[transition-state theory on RPBE//r²SCAN+rVV10] α-cristobalite SiO2(101) with 4.9 single silanols per nm², reaction O-Ru(C5H5)* + H2O → O-Ru(OH)* + CpH (co-reactant's ligand exchange; following O-H* + RuCp2 → O-Ru(C5H5)* + CpH; the grafted Ru is bonded to one O and one OH of the surface), 1.63 nm² cell (remark: r2SCAN+rVV10 missed its lab check on barriers; a lower path may exist; a spin crossing wasn't calculated; the products lie above the transition state): lg(r/s⁻¹) per free surface site, gas → TS, 1 Torr, 200 °C = -7.2, lg(r/s⁻¹) per free surface site, gas → TS, 1 Torr, 300 °C = -5.8, lg(r/s⁻¹) per free surface site, gas → TS, 1 Torr, 400 °C = -4.7, log10 of the rate coefficient in s⁻¹ for crossing the barrier out of the adsorbed state at 100 °C = -4.1, log10 of the rate coefficient in s⁻¹ for crossing the barrier out of the adsorbed state at 200 °C = -0.8, log10 of the rate coefficient in s⁻¹ for crossing the barrier out of the adsorbed state at 300 °C = 1.4
[transition-state theory on rev-vdW-DF2//r²SCAN+rVV10] Si(111), with one H on each top Si atom, etch step (*Si)SiF3 + HF(g) → *SiH + SiF4(g) (HF breaking the last Si-Si back bond; once the site has reacted with 2 HF), 1.15 nm² cell (remark: r2SCAN+rVV10 missed its lab check on barriers): log10 of the pseudo-first-order rate constant in s⁻¹ per free site, from the gas at 1 Torr and 25 °C = -18.9, log10 of the pseudo-first-order rate constant in s⁻¹ per free site, from the gas at 1 Torr and 250 °C = -9.7, log10 of the pseudo-first-order rate constant in s⁻¹ per free site, from the gas at 1 Torr and 600 °C = -4.7, log10 of the unimolecular rate constant in s⁻¹ at 25 °C, adsorbed state to transition state = -12.8, log10 of the unimolecular rate constant in s⁻¹ at 250 °C, adsorbed state to transition state = -2.4